First-principles data

ReSeTe (P-1, no. 2); rev-vdW-DF2; harmonic mean of the directional hole effective masses: 0.573 m₀